First-principles data

- VAu3 (space group I4/mmm, tetragonal): HSEsol (remark: not the ground state) computed E_gap 0.00 eV
- TeOBr4 (space group I4/m, tetragonal), on the lattice of WOBr4: optPBE-vdW computed E_gap 0.00 eV
- C4H5N3O5 (space group P-1, triclinic), at 3 GPa: HISS computed E_gap 3.80 eV
- LaPdSi2 (space group Cmcm): vdW-DF computed E_gap 0.00 eV